{"compound": "ordered CdS0.5Se0.5", "space_group": "#166", "system": "Cl dopant on a S site, 1 in 7", "method": "PBE+D3", "substitutional energy [eV]": -0.9}
{"compound": "SnCuO2", "space_group": "#99", "system": "2D form, 2 layers", "method": "PBE+D3(BJ)", "vacuum work function [eV]": 5.1}
{"compound": "Al4CoRu3", "space_group": "#229", "method": "r²SCAN", "shear modulus (VRH average) [GPa]": 118.4, "VRH Young's modulus [GPa]": 299.8, "alloy formation enthalpy from the Pm-3m parent compounds AlRu and AlCo [meV per atom]": 0.890, "Poisson's ratio (Hill)": 0.266, "polycrystalline P-wave velocity [km s⁻¹]": 6.995, "transverse sound velocity vt of the polycrystalline aggregate [km s⁻¹]": 3.949}
{"compound": "magnesium metavanadate", "space_group": "#38", "system": "N dopant on an O site (1-fold site), 1 in 24", "method": "GGA-PBEsol", "calculated ε(lowest unoccupied) − ε(highest occupied) [eV]": 0.181}
{"compound": "(100)-oriented ordered In0.5Ga0.5P surface", "space_group": "#31", "system": "4.0 Å film", "method": "MACE-MPA-0 (machine-learned potential)", "surface energy per unit area [J m⁻²]": 0.5}
{"compound": "ordered Rb4Sn0.5Ge0.5S4", "space_group": "#216", "method": "PBE0@PBE", "calculated band-gap energy [eV]": 3.9}
{"compound": "ScGa2AlN4", "space_group": "P-42m", "system": "Y substituting for Sc, 1 in 4", "method": "GGA-PBEsol", "unit-cell edge length a [angstrom]": 4.605, "unit-cell edge length c [angstrom]": 4.536, "⟨d⟩ from the doped site to its 4 NNs [angstrom]": 2.175, "change in average atomic volume [%]": 1.579}
{"compound": "SrCaPbTiO6", "space_group": "#82", "method": "HSE", "calculated band-gap energy [eV]": 3.2}
{"compound": "CoCu2Al3", "space_group": "#123", "method": "GGA-PBEsol", "D(E) averaged from about 0.4 eV below to about 0.4 eV above EF [states/eV per atom]": 0.345, "spin polarization ratio near the Fermi energy [%]": -5.68, "largest local magnetic moment (spin contribution) [Bohr magnetons]": 0.482}
{"compound": "(110)-oriented NbW2Si6 surface", "space_group": "#12", "system": "8.6 Å film", "method": "GGA-PBEsol", "remark": "doubtful: it includes the strain energy of another functional's geometry", "surface energy per unit area [J m⁻²]": 2.6}
{"compound": "LaYRh6B2", "space_group": "#123", "system": "Ir dopant on a Rh site (site 3 of 3), 16.7% Ir", "method": "GGA-PBE", "remark": "doubtful", "D(E) averaged from about 0.4 eV below to about 0.4 eV above EF [states/eV per atom]": 0.544}
{"compound": "Li2ZnSi3", "space_group": "#156", "method": "PET-OMat-S (machine-learned potential)", "remark": "without LO-TO splitting", "top zone-centre optical mode [cm⁻¹]": 363}
{"compound": "NiAs-type VP", "space_group": "P63/mmc", "system": "(10-10) surface, 10.9 Å film", "method": "CHGNet 0.3.0 (machine-learned potential)", "surface energy per unit area [J m⁻²]": 0.7}
{"compound": "CaFCl", "space_group": "#194", "system": "neutral F vacancy defect, 24-atom cell", "method": "HSE", "calculated largest gap near EF [eV]": 4.994, "calculated ε(lowest unoccupied) − ε(highest occupied) [eV]": 1.318, "net spin magnetic moment per cell [Bohr magnetons]": 1, "largest local magnetic moment (spin contribution) [Bohr magnetons]": 0.045}
{"compound": "Pt2Se2TeS", "space_group": "Pm", "method": "DFT-LDA", "calculated band-gap energy [eV]": 0.0}
{"compound": "ordered Hg0.5Zn0.5Te0.5Se0.5", "space_group": "#156", "method": "Stillinger-Weber (force field)", "bulk elastic modulus [GPa]": 55}